Simulation summary

According to optB88-vdW, tetragonal NbPt$_3$ (P4/mmm) (remark: doubtful: it includes the strain energy of another functional's geometry) has a formation energy from the elements of -0.43 eV atom⁻¹.

According to mBEEF, tetragonal NaLi$_2$KI$_4$ (I-42m) has a formation energy from the elements of -1.51 eV atom⁻¹.

At the hybrid DFT (HSE06) level, trigonal PdCuSb$_2$ (P-3m1) shows a formation energy from the elements of -0.32 eV atom⁻¹.

At the DFT (PBEsol) level, cubic ScPdAg$_4$ (F-43m) shows a formation energy from the elements of -0.12 eV atom⁻¹.

At the DFT (LDA) level, tetragonal K$_5$AuI$_4$ (I4/mmm) shows a formation energy from the elements of -1.39 eV atom⁻¹.

At the WC level, monoclinic Y$_2$RhGa$_3$ (Cm) (remark: doubtful: it includes the strain energy of another functional's geometry) shows a formation energy from the elements of -0.80 eV atom⁻¹.

At the DFT (r2SCAN) level, orthorhombic WMoRhAg (Pmmm) shows a formation energy from the elements of 0.36 eV atom⁻¹.

At the r2SCAN-L level, trigonal GaAl$_2$BAs$_4$ (P3m1) shows a formation energy from the elements of -0.26 eV atom⁻¹.

At the rev-vdW-DF2 level, trigonal HfTi$_2$S$_3$Se$_3$ (P3m1) (remark: doubtful: it includes the strain energy of another functional's geometry) shows a formation energy from the elements of -1.36 eV atom⁻¹.

At the MS-B86bl level, cubic Hf$_3$Ga (Pm-3n) shows a formation energy from the elements of -0.24 eV atom⁻¹.

At the hybrid DFT (HSE06) level, tetragonal La$_2$Co$_2$GeSi (P4mm) (remark: doubtful: it relaxed to a cell whose proportions differ from the given one's by over 8%) shows a formation energy from the elements of -0.74 eV atom⁻¹.

According to PET-OMat-S (machine-learned potential), tetragonal NdOs$_2$Al$_2$B (P4/mmm) has a formation energy from the elements of -0.53 eV atom⁻¹.

According to MACE-MPA-0 (machine-learned potential), rhombohedral Ag$_2$CaGeCl$_6$ (R3) has a formation energy from the elements of -1.24 eV atom⁻¹.

At the PET-OMat-S (machine-learned potential) level, tetragonal Na$_2$ClI (I-42d) shows a formation energy from the elements of -1.60 eV atom⁻¹.

According to DFT (r2SCAN), tetragonal Ti$_6$MoWCo$_4$ (I4/mmm) has a formation energy from the elements of -0.20 eV atom⁻¹.

According to SCAN+rVV10, rhombohedral NiSnSb (R-3m) has a formation energy from the elements of -0.12 eV atom⁻¹.

According to r2SCAN+rVV10, BIn3N3P (Amm2) has a formation energy from the elements of -0.17 eV atom⁻¹.

According to optB86b-vdW, orthorhombic TaWNi (Ima2) has a formation energy from the elements of -0.09 eV atom⁻¹.

At the DFT (LDA) level, hexagonal Ti$_3$Co (P6$_3$/mmc) (remark: doubtful: it includes the strain energy of another functional's geometry) shows a formation energy from the elements of -0.05 eV atom⁻¹.

According to DFT (PBEsol), Ta4CN (C2/m) has a formation energy from the elements of -0.82 eV atom⁻¹.

According to DFT (PBEsol), TaNi2 (Immm) has a formation energy from the elements of -0.35 eV atom⁻¹.

At the DFT (r2SCAN) level, rhombohedral BaLa$_2$Co (R3m) shows a formation energy from the elements of 0.05 eV atom⁻¹.

According to DFT (PBEsol), orthorhombic Mg$_3$HgS$_3$Te (Pmm2) has a formation energy from the elements of -1.00 eV atom⁻¹.

According to DFT (LDA), Zn2SnS4 (I-42m) has a formation energy from the elements of -0.71 eV atom⁻¹.

According to DFT (LDA), cubic RbKS (F-43m) has a formation energy from the elements of -1.31 eV atom⁻¹.

According to DFT (PBEsol), ScGa3InN5 (Imm2) has a formation energy from the elements of -0.41 eV atom⁻¹.

According to SevenNet-0 (machine-learned potential), hexagonal Sr$_3$GaPO$_3$ (P6$_3$/mmc) has a formation energy from the elements of -1.92 eV atom⁻¹.

At the SevenNet-l3i5 (machine-learned potential) level, tetragonal Mg$_3$Ru$_2$Ag (P4/mmm) shows a formation energy from the elements of 0.02 eV atom⁻¹.

At the r2SCAN+SOC level, Ga4AsBi3 (R3m) (remark: doubtful: it includes the strain energy of another functional's geometry) shows a formation energy from the elements of -0.06 eV atom⁻¹.

At the hybrid DFT (HSE06) level, cubic Mo$_6$AlSn (Pm-3) shows a formation energy from the elements of -0.09 eV atom⁻¹.

At the hybrid DFT (HSE06) level, AgAlS2 (P3m1) (remark: doubtful: it includes the strain energy of another functional's geometry) shows a formation energy from the elements of -0.81 eV atom⁻¹.

At the vdW-DF3-opt1 level, monoclinic BaCuScSe$_3$ (P2$_1$/m) (remark: doubtful: it includes the strain energy of another functional's geometry) shows a formation energy from the elements of -1.53 eV atom⁻¹.